Computed values

clean C54 TiSi2(001) surface, Cl atom (in Cl3Mo; bonded to Mo, and to Ti of the surface; one of 2 alike) of reacted MoCl5 (split into Cl3Mo (on Si and Ti) and 2 × Cl (on Ti)), coverage 0.64 per nm² by r2SCAN+rVV10 (remark: the thin slab distorts; the surface is metastable, as it has a lower form; may be in another magnetic state; other products may be lower) => internuclear distance of the chlorine-molybdenum bond 2.44 angstrom, distance from adsorbate Cl to the bonded surface Ti atom 2.36 angstrom, vertical distance above the highest heavy atom of the adsorbate-free surface 2.4 angstrom
Al (Fm-3m), randomly placed Mo atoms on Al sites, 5.8 per 100 lattice sites by DFT (PBEsol) => d_min(Mo–Mo) 3.08 angstrom, minimum Mo–Al nearest-neighbor distance 2.65 angstrom, d_min(Al–Al) 2.64 angstrom